Simulation summary

r2SCAN+rVV10 run on Bi3Nd4Te (space group I4/mmm, tetragonal) finished: atomic volume = 33.3 A^3/atom